DFT results

Compound & Symmetry & System & Method & Remark & Result \\
\hline
alpha-quartz SiO2 & P3221 & Fe on Si's site, charge -1, spin 5/2, about C2 symmetry, nucleus: O with 2 Si at 1.60 to 1.63 Å, 4.03 Å from the atom with the most spin, mean of 2 alike & r2SCAN on HSE06 geometries & in a test radical the isotropic part was over 25% off the all-electron value & isotropic hyperfine interaction with the oxygen-17 nucleus -0.41 MHz; anisotropic part b of the ¹⁷O hyperfine interaction (A∥ = a$_{iso}$ + 2b) -0.22 MHz \\
the gas-phase reaction CrCl3 → CrCl2 + Cl & - & - & PBE0-D3(BJ) & - & bond dissociation enthalpy, ΔH_298 288.3 kJ/mol; entropy change of the reaction at 298 K and 1 bar 131 J/(mol K) \\
amorphous In-Zn oxide (In:Zn = 1:3) & - & Zn atom (bonded to 4 O; 2.85 Å from the defect) at interstitial H (charge -1; as H on metal; nearest metals Zn at 1.6 Å, Zn at 1.9 Å, In at 2.7 Å, Zn at 2.9 Å and Zn at 2.9 Å) & r²SCAN & not checked against measurements; a learned potential made the glass; usually not the lowest form at this charge; includes a lasting rearrangement of the glass; without the cell's charged background, about 0.2 eV higher per unit of positive charge; with the core hole its sign may differ & initial-state contribution to the Zn 1s binding energy shift from the average over Zn atoms in the defect-free film 0.29 eV; initial-state contribution to the Zn 1s binding energy shift, referenced to the same atom with no defect present 0.06 eV \\
gaseous NiF & - & name: nickel monofluoride & B2GP-PLYP-D3(BJ)//ωB97X-D3(BJ) & not checked against measurements; a ground state's spin is unsure & electron affinity (adiabatic) 0.96 eV \\
clean (0001) surface of ruthenium & - & Si atom (in C8H20N2Si; bonded to 2 N, and to 2 Ru of the surface) of reacted SiH2(NEt2)2 (split into C8H20N2Si (on Ru) and 2 × H (on Ru)), areal coverage of 0.63 per square nanometer & r2SCAN on r2SCAN+rVV10 geometries & other products may be lower & Si Bader charge (ground state) 2.07 e; Bader charge on core-ionised Si, counting the hole's positive charge 1.36 e; Bader electrons gained by the adsorbate upon core-hole creation (overestimates the charge transfer) 1.44 \\
aqueous [VO4]³⁻ & - & tetrahedral, singlet & ωB97M-V/SMD//B3LYP-D4 with no outer waters & - & V–oxo Wiberg bond index 1.25 \\
gas-phase oxidative addition Ir(EtCp)(CO) + H2 → IrH2(EtCp)(CO) & - & - & ωB97X-D3(BJ) & - & Ir partial charge in the first reactant (Hirshfeld scheme) 0.02 e; interatomic distance of the second reactant's H–H bond involved in the reaction 0.76 Å; order of the reacting hydrogen-hydrogen bond in the second reactant from Mayer analysis 1.00 \\
gas-phase reaction SnH2Et2 → SnH2Et + Et & - & - & PBE0-D3(BJ) & - & bond dissociation enthalpy, ΔH_298 259.1 kJ/mol; entropy change of the reaction at 298 K and 1 bar 193 J/(mol K) \\
NH$_2$/TiN(100) adsorption system with a bare substrate & - & adsorbed without dissociation, 0.86/nm² & r2SCAN+rVV10 & - & shortest N_ads–Ti_surf bond distance 1.94 Å; largest change in N–H bond distance upon adsorption -0.015 Å \\
SiH$_3$SiH$_2$ adsorbed on Rh(111) with an Si precoverage of 9.9 nm⁻² & - & slab cell with a surface area of 1.01 nm² & rev-vdW-DF2 & this method missed its lab check on clean surfaces & ΔE$_f$ [SiH$_4$(g)/H$_2$(g) reference] -0.89 eV \\
interstitial O in amorphous InGaZnO4 (cooled at 3 K/ps) & - & at a site where it rests at charge 0 as a peroxide ion, with O bonded to In at 2.19 Å, In at 2.22 Å, Zn at 2.26 Å, and O bonded to Ga at 2.10 Å, Zn at 2.11 Å, Fermi level at the conduction band minimum, against ½O2 & r²SCAN & a learned potential made the glass; not checked against measurements, and a related check on crystals missed; one site in one model & energy required to form the defect in charge state 0 0.79 eV; energy required to form the defect in charge state -2 -0.86 eV \\
zircon-type hafnium silicate & - & oxygen vacancy (VO), μ$_{tot}$(q = -2) = 0 μB, μ$_{tot}$(q = -3) = 1 μB & DD-r2SCAN & the spin is unsure; a lower electronic state was found; such values missed their lab check & classical (Franck-Condon) emission energy for radiative electron capture at charge -2 0.18 eV; E$_{opt}$ (vertical), electron photoionization to the conduction band from charge -3 2.04 eV; vertical PL energy, valence band hole captured by the defect at q = -3 6.54 eV; E$_{opt}$ (vertical), hole photoionization to the valence band from charge -2 8.41 eV \\
acidic Si–O hydrolysis (cluster: Si(OH)$_2$F-OSiH$_3$, model for: SiO$_2$, etchant: aq. H$_3$O⁺) & - & 2 additional explicit water molecules, 1 M etchant, associative mechanism & ωB97M-V/SMD//B3LYP-D4 & this method missed its lab check; probably too high, as the hydronium must stay beside the bond & gas-phase electronic contribution to ΔG‡ at 25 °C -26.6 kJ/mol; solvation contribution to the Gibbs free energy of activation (implicit solvent, 25 °C) 45.0 kJ/mol; zero-point energy contribution to the Gibbs free energy of activation at 25 °C 8.2 kJ/mol; thermal enthalpy term in the activation free energy at 25 °C -2.2 kJ/mol; entropic contribution (−TΔS‡) to the Gibbs free energy of activation at 25 °C 53.9 kJ/mol \\
ordinary Si–Si bond in the vicinity of the interface of nitrided SiO$_2$ with (001) silicon & - & 1.2 Å into the Si from interface 1, total charge 0, reaction: Si-Si + HCl → Si-Cl + H-Si & RPBE & one path at one site in one model; a route with other bond changes is lower; more than one step, with one saddle converged; not checked against measurements & transition-state energy, E$_{TS}$, with the bare neutral site and HCl in the gas phase as the energy zero 2.21 eV \\
a 5-layer stack of BN in Ab Bc Cb Ba Ab stacking & - & sites lettered from the bottom, anions in capitals & rev-vdW-DF2 with spin-orbit coupling & not checked against measurements & V_2 − V_1 (mean electrostatic potential at each layer's atoms, layers numbered from the bottom) 161.0 mV; V_3 − V_2 (mean electrostatic potential at each layer's atoms, layers numbered from the bottom) 8.1 mV; V_4 − V_3 (mean electrostatic potential at each layer's atoms, layers numbered from the bottom) 134.8 mV; V_5 − V_4 (mean electrostatic potential at each layer's atoms, layers numbered from the bottom) -24.2 mV \\
(0001)-oriented α-Al$_2$O$_3$ with a hydroxylated surface, 15.3 bridge-bonded OH per nm² & - & reaction O-Hf(NEtMe)3* + H2O → O-Hf(NEtMe)2(OH)* + HNEtMe (co-reactant's ligand exchange; following O-H* + Hf(NEtMe)4 → O-Hf(NEtMe)3* + HNEtMe; the grafted Hf is bonded to one O and two OH of the surface), in-plane supercell area 1.37 nm² & ωB97M-V//r2SCAN+rVV10 & r2SCAN+rVV10 missed its lab check on barriers & transition-state energy relative to the adsorbed state 0.99 eV; relative energy of the transition state (zero = separated reactants) 0.38 eV; E$_a$,rev (from adsorbed products) 1.66 eV \\
Sr-substituted rutile TiO$_2$ (16-f.u. supercell, 1 Sr_Ti, 1 oxygen vacancy) & - & lowest-energy config. found, zero-stress cell, s.g. Cm, ideal-rutile axes a ≤ b, monodomain, const. strain, 0 K & LDA & the same calculation in r2SCAN+rVV10 missed its lab check; the rutile cell is partly reconstructed; the rutile cell can't hold a distortion that may lower it; the cell is polar, so this may be a frozen ferroelectric's response; undoped rutile TiO2 comes out much too soft & average static dielectric constant 133; static k-value in the a direction 93.5; b-axis static k value 93.5; ε$_c$(0) 212 \\
the aqueous conversion of [MoOF2(OH)(H2O)2] (distorted octahedral, doublet) to [MoOF2(OH)(H2O)] (trigonal bipyramidal, doublet) & - & balanced by liquid water & r2SCAN-D4/SMD//B3LYP-D4 with no outer waters & not checked against measurements; a structure keeps a stray imaginary mode & standard Gibbs energy change (ΔG°, 25 °C) 2.5 kJ/mol \\
BMe3 adsorbed on Si(100)-(2×1), with one H on each dimer atom & - & coverage 0.85 per nm², intact & r2SCAN+rVV10 & - & surface distortion energy 0.00 eV; deformation energy of the adsorbate 0.00 eV; interaction energy between the deformed adsorbate and the deformed surface -0.28 eV; non-local dispersion part of the adsorption energy -0.22 eV \\
thermal ALD of RhSi on Si-terminated MnP-type RhSi(011) (axes b < a < c) from Rh(C2H4)2Cp, then SiHCl3, then H2 & - & doses: 10 Pa for 2 s then 100 Pa for 10 s then 100 Pa for 10 s, with 5 s purges & a mean-field microkinetic model on rev-vdW-DF2 (worse than guessing on published processes) & this model missed its lab check; the model has no sink for the precursor's carbon, so any that stays limits growth; some by-products' volatility is assumed; rests on which adsorbates are assumed to crowd each other; the precursor may go on decomposing, so the real window may end far lower; the film may be impure & T$_{low}$ of the atomic layer deposition window, scanned from 50 to 400 °C 275 °C \\
amorphous Si3N4 with 4.3 NH2 and 4.3 NH per nm² & - & reaction [C4H7O2]* + Mo(CO)6 → [C4H7O2]Mo(CO)5* + CO at a full inhibitor layer of butanoic acid (bound by nPrCOOH + NH2* → C4H7O2* + NH3; 4.3 per nm²), 1.16 nm² cell & ωB97M-V//r2SCAN+rVV10 & not checked against measurements; its edge-sharing tetrahedra may be unusually reactive; one patch of a glass that a learned potential made; the slab has a lower form & ΔE$_{TS}$ (vs. separated reactants) 0.77 eV; ΔE‡ (from the adsorbed state) 1.35 eV; reaction energy with the products still adsorbed, referenced to the separated reactants 0.18 eV; reaction energy from the separated reactants to the separated products 0.19 eV \\
C & Fd-3m & F on C's site, charge +2, 1 unpaired electron, no free-carrier scattering, 1e20 defects/cm³ & r2SCAN + T-matrix and Boltzmann transport & this method missed its lab check on dopants that give free carriers; leaves out scattering by the defect's spin or reorientation & lattice thermal conductivity κ$_L$ at 300 K in the mass-only approximation for defect scattering 1620 W/(m·K); LTC at 300 K with the defect modelled solely by changes in interatomic force constants 658 W/(m·K) \\
non-crystalline In–Ga–Zn oxide with [In]:[Ga]:[Zn] = 1:1:4 & - & O atom (bonded to 4 Zn; 3.40 Å from the defect) at an O vacancy (charge +2; the missing O was bonded to 1 In, 1 Ga and 2 Zn; nearest metals Zn at 1.7 Å, Zn at 2.1 Å, Ga at 2.3 Å, In at 2.7 Å and Zn at 3.1 Å) & HSE06 on r2SCAN geometries & such values missed their lab check; a learned potential made the glass & C_Q(¹⁷O) -2.55 MHz \\
wurtzite ZnO & P63mc & Mg on Zn's site, with the pure elements as reservoirs & rev-vdW-DF2 with HSE06 band edges & not checked against measurements & energy of defect formation with the Fermi level at the gap centre -2.51 eV; most stable charge state with the Fermi level at midgap 0.00 e \\
NiAl (nickel monoaluminide) & Pm$\bar{3}$m, no. 221 & strained along the (100) plane normal, no lateral cell relaxation & r²SCAN & run without spin, though a magnetic state lies lower at the highest stress & interatomic distance for the most elongated Ni–Ni neighbor pair under 15% tensile strain 3.290 Å; interatomic distance for the most elongated Ni–Ni neighbor pair under 18% tensile strain 3.375 Å \\
the intrinsic stacking fault on (111) in a random fcc Cu0.75Ni0.25 alloy & - & without segregation & RPBE on r2SCAN geometries & the same calculation in r2SCAN missed its lab check & excess energy of the fault per unit area 60.0 mJ/m² \\
Re (rhenium) & P6$_3$/mmc, no. 194 & Ru solute & RPBE on r2SCAN geometries & the same calculation in r2SCAN missed its lab check on differences between solutes & equilibrium vacancy-mechanism diffusion activation energy Q, measured from its lowest-energy site 4.89 eV \\
Ni(CH$_3$NC(CH$_3$)NCH$_2$)/NiSi(111) (Ni/Si-terminated) & - & - & rev-vdW-DF2 & - & intramolecular Ni–N bond length of the adsorbed species 1.90 Å \\
gas-phase dissociative electron attachment e⁻ + ReO2(OMe) → ReO2⁻ + OCH3 & - & - & B2GP-PLYP-D3(BJ)//ωB97X-D3(BJ) & not checked against measurements & E$_{th}$ (thermochemical, 0 K) 2.60 eV \\
substrate-free brookite-type TiO$_2$ film ((100) orientation, 6 cation layers) & - & 3 adsorbed H$_2$O per face per 28 Å² surface unit cell, indices based on a 9.2 × 5.4 × 5.1 Å unit cell & HSE06 on r2SCAN+rVV10 geometries & not checked against measurements; some molecules are loosely bound and turn easily; sensitive to the arrangement of H; the k-mesh can miss a band edge & χ (bulk CBM, two-surface average) 3.74 eV \\
the gas-phase reaction RhF3 + NH3 → RhF2(NH2) + HF & - & - & ωB97M(2)//PBE0-D3(BJ) & not checked against measurements; a ground state's spin is unsure & enthalpy of reaction at 298 K -59.2 kJ/mol \\
gaseous SiF3(NHtBu) & - & name: (tert-butylamino)trifluorosilane & ωB97M-V//ωB97X-D3(BJ) & - & proportion of N 2p character in the vertically ionised molecular orbital 69 %; proportion of C 2p character in the vertically ionised molecular orbital 17 %; r.m.s. radius of the orbital that loses an electron on vertical ionisation 1.6 Å \\